Calculated properties

Calculations on a neutral Bi vacancy (4-fold site) in Lu2IrAgBi2 (space group R3m) (24-atom cell, from the pure elements) with rev-vdW-DF2 (remark: doubtful: it includes the strain energy of another functional's geometry) yield a formation energy of 2.91 eV.